Computed values

## Al3Fe (space group Pm-3m)
EAM (force field) results
shear modulus (Hill average): 46.11 GPa
Young's modulus (Hill average): 122.1 GPa
elastic constant C11: 161.7 GPa
elastic constant C12: 92.72 GPa
elastic constant C44: 56.01 GPa
Poisson's ratio (Hill average): 0.324
experiment: Al3Fe (C2/m): Young's modulus = 136 GPa

## ordered Sc0.5In0.25Al0.25N (space group P4/mmm)
PET-OMat-S+D3(BJ) (machine-learned potential) results
shear modulus (Hill average): 136.2 GPa
Young's modulus (Hill average): 329.8 GPa
elastic constant C11: 411.5 GPa
elastic constant C12: 72.46 GPa
elastic constant C13: 106.9 GPa
elastic constant C33: 320.4 GPa

## SiSSe (space group P3m1)
PET-OMat-S+D3(BJ) (machine-learned potential) results
shear modulus (Hill average): 25.52 GPa
Young's modulus (Hill average): 65.56 GPa
elastic constant C11: 158.9 GPa
elastic constant C12: 42.25 GPa
elastic constant C13: 24.32 GPa
elastic constant C33: 45.19 GPa

## TiCrN2 (space group Fd-3m)
PET-OMat-S (machine-learned potential) results
shear modulus (Hill average): 111.1 GPa
Young's modulus (Hill average): 286.4 GPa
highest zone-centre vibration of the computed cell: 575.7 cm⁻¹
energy relative to the P4/mmm order: -0.350 meV/atom
Poisson's ratio (Hill average): 0.289
longitudinal speed of sound in a polycrystal: 8.030 km/s